Calculated properties

LDA gives TaMo2 [Fd-3m, No. 227] a volume of 16.3 Å³ per atom.

r²SCAN predicts that Y2FeC2 [C2/m] has a magnetic moment per atom of 0.23 μB per atom.

vdW-DF3-opt1 predicts that YAgCuPb [F-43m, No. 216] has a volume of 20.3 Å³ per atom.

SCC-DFTB+LJ (tight binding) gives C4H10 [P21/c] (-3.6% biaxial strain in the (001) plane, other dimensions held) an electron band mass of 1.11 m₀.